MnO in Pca21 was studied in HSE06, where its total magnetic moment per atom equals 0.00 μ_B/atom. Within r²SCAN, Hf2NbFe in P4/nmm (remark: the magnetic order is undecided) is found to have a total magnetic moment per atom of 0.29 μ_B/atom. Mg3SeO6 in R-3 was studied in r²SCAN, where its total magnetic moment per atom equals 0.00 μ_B/atom. Within r²SCAN, K5BaNb6O18 in P-3m1 is found to have a total magnetic moment per atom of 0.00 μ_B/atom. SrLaCrTcO6 in P21 was studied in r2SCAN+U, where its total magnetic moment per atom equals 0.00 μ_B/atom. SnWO3 in P21/c was studied in r2SCAN+rVV10, where its total magnetic moment per atom equals 0.00 μ_B/atom. antiperovskite Ca3SnO in Pm-3m was studied in r2SCAN+rVV10, where its total magnetic moment per atom equals 0.00 μ_B/atom. Ta2MnC in P63/mmc was studied in r²SCAN (remark: the magnetic order is undecided), where its total magnetic moment per atom equals 0.90 μ_B/atom. Within r²SCAN, Cu2O(SeO4) in Fddd is found to have a total magnetic moment per atom of 0.00 μ_B/atom. MgCr(CO3)2 in P2/c was studied in r2SCAN+U+rVV10, where its total magnetic moment per atom equals 0.00 μ_B/atom. Within r²SCAN, CuAlNF in I-42d is found to have a total magnetic moment per atom of 0.00 μ_B/atom. GaTiTaO6 in P42nm was studied in r2SCANh, where its total magnetic moment per atom equals 0.00 μ_B/atom. ordered Ta0.5Nb0.5SiN3 in Pm was studied in r²SCAN, where its total magnetic moment per atom equals 0.00 μ_B/atom. Within r2SCAN+U, MnTiIrO6 in Cmm2 (remark: the magnetic order is undecided) is found to have a total magnetic moment per atom of 0.17 μ_B/atom. Within r²SCAN, HfFeCu2 in P1 (remark: the magnetic order is undecided) is found to have a total magnetic moment per atom of 0.46 μ_B/atom. Within r²SCAN, Ti4SiN2 in Cmcm is found to have a total magnetic moment per atom of 0.00 μ_B/atom.